Simulation summary

Compound & Symmetry & Case & Theory & Remark & DOS near E_F (about ±0.2 eV) [states/eV per atom] \\
\hline
La₆GaSb₂ & - & (101̄0) slab, ~15 Å thick, indexed on the ordered crystal's axes, outermost La replaced by Y & HSE06 & - & 1.040 \\
Au₆Cu₅In & - & (001) slab, t_film ≈ 13 Å, surface ∥ parent {110}_cubic, outermost Au → Ni & PBEsol & - & 0.485 \\
orthorhombic Cu₂GeSSe₂ & Imm2 & - & BLYP & - & 0.182 \\
monoclinic Pd₄Au₂Cu₅ & C2/m & (1 0 0) face, 19.2 Å slab & HSE06 & doubtful & 0.196 \\